{"formula": "the gas-phase reaction [Ag(OMe)]2 → 2 Ag(OMe)", "xc": "CCSD(T)//PBE0-D3(BJ)", "remark": "not checked against measurements", "dissociation enthalpy at 298 K [kJ/mol]": 178.1}
{"formula": "BN", "sg": "F-43m", "case": "O on N's site next to a vacancy of N, in its lowest form at each charge", "xc": "DD-r2SCAN", "remark": "the pair may not be bound; not checked against measurements", "relaxation volume (charge +2, Fermi level at the valence band top) [Å³]": -0.1, "relaxation volume (charge +2, Fermi level at the conduction band bottom) [Å³]": 1.1, "slope of the formation energy with tensile biaxial strain in the (001) plane (charge +2, Fermi level at the valence band top, minimum over orientations) [meV/%]": -7, "slope of the formation energy with tensile biaxial strain in the (001) plane (charge +2, Fermi level at the valence band top, maximum over orientations) [meV/%]": 7, "slope of the formation energy with tensile strain under uniaxial stress along [110] (charge +2, Fermi level at the valence band top, minimum over orientations) [meV/%]": -12, "slope of the formation energy with tensile strain under uniaxial stress along [110] (charge +2, Fermi level at the valence band top, maximum over orientations) [meV/%]": 12}
{"formula": "SiO2 (amorphous, 4.1 surface OH per nm²)", "case": "N atom (in C12H33HfN4; bonded to 2 C and Hf; one of 3 alike) of reacted Hf(NEtMe)4 (turned into C12H33HfN4 (with H from the slab, on O)), θ = 0.69 nm⁻²", "xc": "PBEsol ΔSCF on r2SCAN+rVV10 geometries", "remark": "not checked against measurements; one small patch, and a learned potential made the glass; the surface is metastable, as it has a lower form; other products may be lower", "core-level N 1s binding-energy shift (relative to N bonded to 2 C and Hf in gaseous Hf(NEtMe)4) [eV]": -0.67}
{"formula": "gas-phase dissociative ionization e⁻ + PhNO2 → Ph⁺ + NO2 + 2 e⁻", "case": "parent molecule: nitrobenzene", "xc": "ωB97M-V//ωB97X-D3(BJ)", "thermochemical threshold energy at 0 K [eV]": 11.25}
{"formula": "gas-phase ligand exchange between TiI4 and Al(CH3)3 to form Ti(CH3)I3 and Al(CH3)2I", "xc": "ωB97M-V//ωB97X-D3(BJ)", "remark": "not checked against measurements", "reaction enthalpy at 298 K [kJ/mol]": -17.4, "Gibbs energy of reaction at 100 °C and 1 bar [kJ/mol]": -27.6, "Gibbs energy of reaction at 200 °C and 1 bar [kJ/mol]": -31.4, "Gibbs energy of reaction at 300 °C and 1 bar [kJ/mol]": -35.3, "Gibbs energy of reaction at 400 °C and 1 bar [kJ/mol]": -39.4}
{"formula": "OH-terminated a-MoO3 (4.1 OH/nm²) as a model for molybdenum native oxide", "case": "reaction BuSH → SBu* + H* (by S-H scission; BuSH = butanethiol), 10 Pa gas pressure, 1.46 nm² cell", "xc": "transition-state theory on HSE06-D3(BJ)//r2SCAN+rVV10", "remark": "r2SCAN+rVV10 missed its lab check on sticking probabilities; an upper limit; from a constrained structure, not a true saddle; one patch of a glass that a learned potential made; other bonds change too; the product can fall back, so it assumes a further step that takes 1 s; with estimated vibrations", "log10 of the net rate per site in s⁻¹, ignoring competing reactions (150 °C)": -6.9, "log10 of the net rate per site in s⁻¹, ignoring competing reactions (250 °C)": -7.8, "log10 of the net rate per site in s⁻¹, ignoring competing reactions (350 °C)": -8.8, "log10 of the net rate per site in s⁻¹, ignoring competing reactions (450 °C)": -9.6}
{"formula": "monoclinic HfO2", "sg": "P2_1/c", "case": "pair made of a Mg-on-Hf substitution and a F-on-O substitution, charge state -1, at the O site coordinated by 3 Hf at 2.04–2.14 Å", "xc": "r2SCAN", "Bader charge of O (mean over 2 atoms 2.2 Å from the defect's centre) [e]": -1.31, "Bader charge of O (one atom 2.3 Å from the defect's centre) [e]": -1.35, "Bader charge of O (one atom 2.6 Å from the defect's centre) [e]": -1.38, "Bader charge of O (one atom 2.7 Å from the defect's centre) [e]": -1.37, "Bader charge of Hf (one atom 2.8 Å from the defect's centre) [e]": 2.65, "Bader charge of Hf (one atom 3.1 Å from the defect's centre) [e]": 2.65}
{"formula": "Mo(HBr)NBr adsorbed on Mo/N-terminated β-Mo2N(001)", "xc": "rev-vdW-DF2", "remark": "this method missed its lab check; some starts fell apart, so it may be short-lived", "formation energy (against Mo(s), HBr(g), NH3(g) and H2(g)) [eV]": -1.73}